Compound & Symmetry & System & Method & E$_f$ [eV] \\
\hline
Cd2SeTe & Pmm2 & neutral Cd vacancy (site 1 of 6), 24-atom cell, from the pure elements & r²SCAN+D3(BJ) & 3.73 \\